Simulation summary

| Compound | Case | Method | Remark | Result |
|---|---|---|---|---|
| Y-doped wurtzite Ga0.75Sc0.25N with Y on 2.08% of cation sites | 0 GPa, Ga35Sc12YN48 quasirandom supercell, single configuration | DFT (LDA) | not checked against measurements | static relative permittivity εr normal to c at constant strain 10.81; static dielectric constant parallel to c at constant strain, ε∥^S 13.15 |
| adsorbate-free (010) face of NiSi (Miller indices referred to the Pnma cell with b shortest) | butanethiol adsorbed, supercell area of 1.13 nm² | rev-vdW-DF2//r²SCAN+rVV10 | not checked against measurements; the slab has a lower form | energy of molecular adsorption, with negative values meaning bound -1.17 eV |
| short-circuited thin-film capacitor of (001)-oriented P4mm BaTiO3 contacted by the SrO planes of two SrRuO3(001) electrodes | 17 cation planes thick, ending in TiO2, cubic perovskite SrRuO3 strained to fit the film, abrupt single-domain model, with Zr in place of all the outermost cations at its top interface, polarized away from the top interface | LDA on r²SCAN+rVV10 geometries | not checked against measurements; a band edge is near the Fermi level in r2SCAN+rVV10, so carriers may spill into the film | change in conduction band offset at the top electrode relative to the stoichiometric interface -0.20 eV |
| bismuth-doped 4H-SiC (P6_3mc) containing 1.0×10²¹ cm⁻³ of substitutional Bi_Si (2.08% of that sublattice) | periodic array of neutral dopants, site beside 4 C (quasi-cubic), at the undoped r2SCAN lattice, site symmetry 3m | DFT-r2SCAN | not checked against measurements; another form is close in energy, and other methods may prefer it | mean linear eigenstrain of the cell 0.497 %; c-axis strain εc for an unconstrained cell 0.516 %; lattice strain ε⊥c for an unconstrained cell 0.488 %; relative change in lattice parameter per unit dopant concentration 4.93 Å³; calculated bandgap shift caused solely by the dopants' lattice strain 0.000 eV |